DFT results

r2SCAN meta-GGA gives Mg<sub>5</sub>Rh<sub>2</sub>AgBi<sub>2</sub> (P4/mbm, #127) an abs. cross section per particle volume (small sphere in water, 400–700 nm) of 16 μm²/μm³ and an abs. cross section per particle volume (small sphere in water, 700–1350 nm) of 3.6 μm²/μm³.
r2SCAN+rVV10 gives BaTe<sub>5</sub> (Cmmm, #65) an abs. cross section per particle volume (small sphere in water, 400–700 nm) of 16 μm²/μm³ and an abs. cross section per particle volume (small sphere in water, 700–1350 nm) of 4.2 μm²/μm³.
r2SCAN meta-GGA gives ScZr<sub>3</sub>C<sub>2</sub> (P-3m1, #164) an abs. cross section per particle volume (small sphere in water, 400–700 nm) of 15 μm²/μm³ and an abs. cross section per particle volume (small sphere in water, 700–1350 nm) of 9.0 μm²/μm³.
r2SCAN meta-GGA gives Sc<sub>6</sub>Ru<sub>5</sub>Pt (Immm, #71) an abs. cross section per particle volume (small sphere in water, 400–700 nm) of 15 μm²/μm³ and an abs. cross section per particle volume (small sphere in water, 700–1350 nm) of 9.3 μm²/μm³.
r2SCAN meta-GGA gives Ti<sub>2</sub>IrPd<sub>2</sub>PtAl<sub>2</sub> (P-4m2, #115) an abs. cross section per particle volume (small sphere in water, 400–700 nm) of 14 μm²/μm³ and an abs. cross section per particle volume (small sphere in water, 700–1350 nm) of 7.2 μm²/μm³.
r2SCAN meta-GGA gives PdGe<sub>4</sub> (Ccce, #68) an abs. cross section per particle volume (small sphere in water, 400–700 nm) of 8.2 μm²/μm³ and an abs. cross section per particle volume (small sphere in water, 700–1350 nm) of 2.7 μm²/μm³.
r2SCAN meta-GGA gives Sr<sub>2</sub>Mg<sub>3</sub>ZnGe<sub>4</sub> (P-4m2, #115) an abs. cross section per particle volume (small sphere in water, 400–700 nm) of 10 μm²/μm³ and an abs. cross section per particle volume (small sphere in water, 700–1350 nm) of 9.3 μm²/μm³.
r2SCAN meta-GGA gives LaRuZn3 (P21/m) an abs. cross section per particle volume (small sphere in water, 400–700 nm) of 13 μm²/μm³ and an abs. cross section per particle volume (small sphere in water, 700–1350 nm) of 4.6 μm²/μm³.